First-principles data

Sr2CuGaO3S (P4/nmm)
functional: r²SCAN shifted to the HSE06 gap
ordinary refractive index at 589 nm: 2.30
n (E ∥ c, λ = 589 nm): 2.26

AsCaO$_{6}$V (P$\bar{3}$1c, #163)
functional: r²SCAN shifted to the HSE06 gap
ordinary refractive index at 589 nm: 2.34
n (E ∥ c, λ = 589 nm): 2.13

CaMg$_{6}$O$_{8}$Zn (P4/mmm, #123)
functional: r²SCAN shifted to the HSE06 gap
ordinary refractive index at 589 nm: 1.80
n (E ∥ c, λ = 589 nm): 1.78

AsF$_{8}$Rb$_{2}$ (C2/m, #12)
functional: r²SCAN shifted to the HSE06 gap
index of refraction along b at a wavelength of 589 nm: 1.34
refractive index at 589 nm for light polarized at 21° to a: 1.35
589 nm refractive index for polarization 45° off the c-axis: 1.48

C$_{18}$H$_{28}$Br$_{2}$ (P$\bar{1}$, #2)
functional: r²SCAN+rVV10 shifted to the HSE06 gap
n (λ = 589 nm, E at 19° to b): 1.61
refractive index at 589 nm for light polarized at 42° to a: 1.75
589 nm refractive index for polarization 15° off the c-axis: 1.86

Cl$_{6}$Li$_{2}$PbSr (R3, #146)
functional: r²SCAN shifted to the HSE06 gap with spin–orbit coupling
ordinary refractive index at 589 nm: 1.93
n (E ∥ c, λ = 589 nm): 1.88

Li3PaNp3S8 (R-3m)
functional: r²SCAN shifted to the HSE06 gap
ordinary refractive index at 589 nm: 3.45
n (E ∥ c, λ = 589 nm): 2.16

S$_{8}$Sc$_{3}$Tl$_{3}$U (R$\bar{3}$m, #166)
functional: r²SCAN+rVV10 shifted to the HSE06 gap
ordinary refractive index at 589 nm: 2.90
n (E ∥ c, λ = 589 nm): 2.73